Calculated properties

crystal & symmetry & case & method & remark & result \\
\hline
P42/nmc-phase HfO2 with 3.12% Mg cation substitution, charge-compensated by vacancies on 1.56% of O sites, plus uncompensated vacancies on another 3.12% of O sites & - & stress-free, Hf31MgO61 SQS supercell, one configuration & r²SCAN & not checked against measurements; the tetragonal cell is distorted, and is tetragonal only on average; the cell is held, and may deform if free; the atoms moved further after the cell was relaxed, which leaves some stress & mean optical permittivity 4.95 \\
indium gallium zinc oxide (InGaZnO4) & P2/m, monoclinic & vacancy–Mg defect pair (v_In–Mg_Zn), with an ordered cation distribution, In sublattice site surrounded by 6 O at 2.19 Å on average, net spin moment 1 μB when the charge is 0 and 2 μB when it is -1, in a metastable geometry when it is 0 & HISS & the same atoms are lower as another defect; may be a broken-symmetry spin state; the pair isn't bound at some charges; such values missed their lab check & vertical emission energy if radiative (electron capture at charge 0) 2.20 eV; vertical photoionization energy (hole release from charge 0) 1.84 eV \\
clean GaAs(001)-c(4×4)α surface & - & reaction H2S(g) → SH* + H* (dissociative adsorption; SH goes to the Ga atom and H to the As atom) at the two atoms of one dimer (bare Ga and bare As), dimer located midway along its block, lateral cell area 1.28 nm² & transition-state theory on HSE06-D3(BJ)//r2SCAN+rVV10 & r2SCAN+rVV10 missed its lab check on barriers & log10 of the rate of crossing the barrier in s⁻¹ (from the gas at 1 Torr, per free site, 400 °C) 1.9; log10 of the rate of crossing the barrier in s⁻¹ (from the gas at 1 Torr, per free site, 550 °C) 2.0; log10 of the rate of crossing the barrier in s⁻¹ (from the gas at 1 Torr, per free site, 700 °C) 2.1; log10 of the rate constant of crossing the barrier in s⁻¹ (from the adsorbed state, 400 °C) 6.9; log10 of the rate constant of crossing the barrier in s⁻¹ (from the adsorbed state, 550 °C) 7.8; log10 of the rate constant of crossing the barrier in s⁻¹ (from the adsorbed state, 700 °C) 8.5 \\
isolated Ti adatom on Ta(110) under 3% biaxial tensile strain & - & - & transition-state theory on PBEsol with r2SCAN+rVV10's prefactor & not checked against measurements; functionals disagree on its spin & rate per path of hopping in the easiest direction (25 °C) 1.1e+06 s⁻¹; rate per path of hopping in the easiest direction (100 °C) 2e+07 s⁻¹; rate per path of hopping in the easiest direction (250 °C) 5.7e+08 s⁻¹; rate per path of hopping in the easiest direction (400 °C) 3.6e+09 s⁻¹ \\
single GeSe sheet adopting the SnS crystal structure & - & at +2% strain along the armchair axis with the other axis held, in a form that is relaxed from a start with the two planes slid opposite ways, and the metals close together between the chalcogens, on the polar form's lattice & r²SCAN & not checked against measurements & energy relative to the polar form -15.83 meV per 4-atom cell \\
HfSiO4 & I41/amd & Al on Si's site next to B on Si's site, charge -1, spin 1/2, about Cs symmetry, nucleus: O with 1 Al at 1.73 Å and 2 Hf at 2.04 to 2.15 Å, 2.77 Å from the atom with the most spin, mean of 2 alike & HSE & - & isotropic ¹⁷O hyperfine coupling a -2.42 MHz; axial ¹⁷O hyperfine coupling b (A∥ = a + 2b) -3.42 MHz; net spin on the atom (in its Voronoi cell) 0.017 electrons; net p spin on the atom (in its PAW sphere) 0.016 electrons \\
bond-breaking step HCOOH* → HCOO* + hydrogen adatom on molybdenum (110) with a preadsorbed C6H6 density of 1.7 nm⁻² & - & surface cell area 1.75 nm² & harmonic transition-state theory on optB88-vdW//rev-vdW-DF2 & the same calculation in rev-vdW-DF2 missed its lab check on clean surfaces' barriers; any barrier to entering the layer is left out & log10 of the reaction probability per collision from the gas (300 °C, if the layer doesn't block it) 0.0 \\
α-cristobalite SiO2(101) with a single-silanol density of 4.9 nm⁻² & - & reaction O-SiMe2Cl* + NH3 → O-SiMe2(NH2)* + HCl (co-reactant's ligand exchange; following O-H* + SiMe2Cl2 → O-SiMe2Cl* + HCl; the grafted Si is bonded to one O of the surface), 1.63 nm² supercell & transition-state theory on HSE06-D3(BJ)//r2SCAN+rVV10 with a CCSD(T) cluster correction & r2SCAN+rVV10 missed its lab check on barriers; a higher saddle may lie on the way; the products lie above the transition state & log10 of the rate constant of crossing the barrier in s⁻¹ (from the adsorbed state, 300 °C) 3.3; log10 of the rate constant of crossing the barrier in s⁻¹ (from the adsorbed state, 400 °C) 4.5 \\
the first intermediate in the aqueous cleavage of the Si-N bond of SiH(OH)2-NHSiH3 (a cluster model of silicon nitride) by HO2⁻ (keeping its O-O bond) & - & 3 further explicit waters, etchant at 1 mol/L, associative path; at this point: adduct & B3LYP-D4/C-PCM & - & Si-N distance (bond to the leaving group) 1.762 Å \\
second transition state in the aqueous cleavage of the Si-C bond of Si(OH)3-CH3 (a cluster model of a low-k organosilicate) by F⁻ & - & 1 further explicit water, etchant at 1 mol/L, associative path; at this point: Si-C breaks and 2 H transfers & B3LYP-D4/C-PCM & - & Si-C distance (bond to the leaving group) 2.771 Å; magnitude of the imaginary frequency 277 cm-1 \\
monoclinic HfO2 & P21/c & Sr on Hf's site next to Ta on Hf's site, in its lowest form at each charge & DD-r2SCAN & its two charges lie on unlike sites or axes; not checked against measurements & transition level above valence band (0/-1) 1.39 eV; pressure coefficient of the transition level's height above the valence band (0/-1) 7 meV/GPa; pressure coefficient of the transition level's depth below the conduction band (0/-1) 1 meV/GPa \\
H_i defect in amorphous In-Si oxide, cation ratio In:Si = 5:1 & - & sample #1 (155 atoms), Fermi level at the CBM, relative to ½H2 & HISS & a learned potential made the glass; not checked against measurements & formation energy at the most stable site (charge +1) -1.01 eV; formation energy at the most stable site (charge -1, counting only the hydride at -1) -0.02 eV \\
second transition state for H3PO4-assisted hydrolysis of the Si–Ge bond in the SiGe cluster model SiH(GeH3)2-GeH3 in aqueous solution & - & 3 further explicit waters, etchant at 1 mol/L, direct path with no adduct; at this point: 3 H transfers & B3LYP-D4/C-PCM & - & Si-Ge distance (bond to the leaving group) 4.199 Å; magnitude of the imaginary frequency 1172 cm-1 \\
amorphous In-Zn oxide (In:Zn = 1:1) & - & O atom (bonded to 3 In; 2.84 Å from the defect) at an O vacancy holding two H (charge 0; as two H on metals; the missing O was bonded to 3 In and 1 Zn; nearest metals Zn at 1.9 Å, In at 2.1 Å, In at 2.2 Å, In at 2.8 Å and In at 3.0 Å) & HSE06 on r2SCAN geometries & such values missed their lab check; a learned potential made the glass & quadrupole coupling C_Q of ¹⁷O 3.91 MHz \\
alpha-aluminum(III) oxide & - & Zn–C defect pair (Zn_Al–C_Al), charge +1, spin 1/2, about C1 symmetry, nucleus: Al with 6 O at 1.86 to 1.96 Å, 1.91 Å from the atom with the most spin & HSE & the isotropic part lacks core polarization & principal ²⁷Al hyperfine value (smallest in size) -13.9 MHz; principal ²⁷Al hyperfine value (middle in size) -17.0 MHz; principal ²⁷Al hyperfine value (largest in size) -17.2 MHz \\
single Au adatom on clean NiAl(110) & - & - & r2SCAN+rVV10 & this method missed its lab check on metal adatoms & adsorption energy from the free atom (negative if bound) -3.654 eV \\
amorphous InGaZnO_x (In/Ga/Zn molar ratio 5/1/3) & - & In atom (bonded to 5 O and 1 H; to 6 O without the defect; 1.93 Å from the defect) at interstitial H (charge -1; as H on metal; nearest metals In at 1.8 Å, In at 1.9 Å, Zn at 2.8 Å, Ga at 2.9 Å and Zn at 3.2 Å) & r²SCAN & such values missed their lab check, which had only other elements; a learned potential made the glass; usually not the lowest form at this charge & quadrupole coupling C_Q of ¹¹⁵In 171 MHz; field-gradient asymmetry η 0.43 \\
amorphous InGaZnO_x (In/Ga/Zn molar ratio 1/3/6) & - & mean spectrum of 8 random O atoms, non-defective cell, melt-quench realization 8, spectrum broadened by 1 eV, photon energies calibrated using the experimental ZnO peak & LAK with a full core hole on r2SCAN geometries & not checked against measurements; a learned potential made the glass & peak cross-section of the O K-edge absorption (the only peak) 1.00 Mb \\
the gas-phase ligand exchange W(CH3)6 + SiH2Cl2 → W(CH3)5Cl + SiH2ClCH3 & - & - & ωB97X-D3(BJ) & - & reaction entropy at 298 K and 1 bar 7.6 J/(mol K); zero-point contribution to the reaction enthalpy 3.3 kJ/mol \\
zincblende indium monophosphide & - & P self-interstitial (P_i), total magnetic moment 0 μB for q = +1 and 1 μB for q = 0 & r²SCAN & a lower electronic state was found; one vibration describes it poorly; from an extrapolated curve; such barriers missed their lab check, and real ones can be far lower & classical capture barrier from the configuration-coordinate curves (electron capture at charge +1) 0.30 eV; Marcus capture barrier (electron capture at charge +1) 0.09 eV; Marcus capture barrier (hole capture at charge 0) 0.00 eV \\
titanium monosilicide (TiSi) & Pnma, orthorhombic & substitutional Zn impurity at the Si site (Zn_Si), chemical-potential range limited by precipitation of the pure elements or by vacancies forming spontaneously, without other compounds as competing phases & r²SCAN & not checked against measurements & solution energy (Ti-rich, Zn from bulk Zn) -0.50 eV; solution energy (Si-rich, Zn from bulk Zn) 1.11 eV \\
C1 N1 Ti2 & I41/amd, tetragonal & Na hopping between interstitial positions, ordered alloy & r²SCAN & - & Bader charge of Na (in the lowest state) 0.72 e; magnetic moment of Na (in the lowest state) 0 μB; relaxation volume (in the lowest state) 19.0 Å³; shortest Na-N distance (in the lowest state) 1.95 Å; shortest Na-Ti distance (in the lowest state) 2.09 Å; shortest Na-C distance (in the lowest state) 2.16 Å \\
β-Si3N4(0001) with 6.0 NH2/nm² and 6.0 NH/nm² & - & band of the N-H stretch of hydrogen-bonded NH2 bonded to Hf and Si (one mode per cell) at the reacting site after the step N-HfCl2(NH2)* + NH3 → N-HfCl(NH2)2* + HCl (earlier: HfCl4 binds at N-H and loses Cl as HCl, then NH3 replaces the grafted group's Cl with NH2, releasing HCl), cell area 1.5 nm² & rev-vdW-DF2 & not checked against measurements; the product may have lower forms & infrared intensity (per cell, field normal to the surface) 14 km/mol \\
CHCHCCHCHC(ads) → CHCCHCHC(ads) + CH(ads) on Pt(111) & - & - & harmonic transition-state theory on optB88-vdW//rev-vdW-DF2 & the same calculation in rev-vdW-DF2 missed its lab check on barriers & log10 of the forward rate constant in s⁻¹ (200 °C) 1.3; log10 of the forward rate constant in s⁻¹ (300 °C) 3.3; log10 of the forward rate constant in s⁻¹ (400 °C) 4.7; log10 of the backward rate constant in s⁻¹ (300 °C, per site at unit coverages) 1.9 \\